- rhombohedral ordered Sc0.5In0.5N (space group R-3m), ε_biax = +1.2% in the (0001) plane: DFT-PBE calculated min. direct gap 2.173 eV
- 14H-silicon carbide (space group P3m1), +0.8% [1-100] uniaxial strain: EDIP (force field) E_strain 0.786 meV/atom, uniaxial tensile stress (negative in compression) 3.028 GPa